DFT results

[hybrid DFT (HSE06)] BaMg₂Sb₂ (space group P3̄m1, no. 164): calculated lowest direct bandgap = 2.11 eV
[hybrid DFT (HSE06)] ordered AgGa₀.₅Al₀.₅S₂ (space group I4̄, no. 82): calculated lowest direct bandgap = 2.71 eV
[hybrid DFT (HSE06)] spinel CdSc₂S₄: calculated lowest direct bandgap = 1.97 eV; vs measured: optical gap 2.3 eV (spinel, optical absorption)
[hybrid DFT (HSE06)] NaCa₃RuO₆ (space group R3̄c, no. 167): calculated lowest direct bandgap = 2.86 eV
[hybrid DFT (HSE06)] Ge3P4 (space group I-42m): calculated lowest direct bandgap = 1.11 eV
[hybrid DFT (HSE06)] Mg₂CoTa₂O₈ (space group C2/c, no. 15): calculated lowest direct bandgap = 4.42 eV, bandgap calculated with spin–orbit coupling (SOC) = 4.28 eV
[hybrid DFT (HSE06)] chalcopyrite MgSnAs₂: calculated lowest direct bandgap = 1.30 eV
[hybrid DFT (HSE06)] TbSF (space group P4/nmm, no. 129) (remark: 4f levels left out): calculated lowest direct bandgap = 2.17 eV, bandgap calculated with spin–orbit coupling (SOC) = 2.09 eV